First-principles data

Ti12SnSb3 (Pmmm) by r²SCAN => μ0M 0.44 T, spin polarization at the Fermi level -24 %
orthorhombic Pt6Ca2BP (Pmmn, no. 59) by r²SCAN => atomic volume 17.1 Å³ per atom
monoclinic Ta3Li2N5 (C2/m, no. 12) by r²SCAN => elastic tensor component C46 -3.5 GPa
Sr3MgSi2O8 (P-3m1) by r2SCAN with spin–orbit coupling => VB spin splitting 0.00 meV, spin-splitting parameter α of the valence band 0.00 eV Å, CB spin splitting 0.00 meV, spin-splitting coefficient αCB 0.00 eV Å